DFT results

According to r2SCAN, monoclinic Au2Al2S3Te (space group C2) (remark: doubtful: two programs disagree under PBEsol) has a volume per atom of 23 Å^3/atom.
According to PBEsol, tetragonal Mo10B4AsP (space group I422) (uniaxially strained by -2% along [100]) has a volume per atom of 12 Å^3/atom.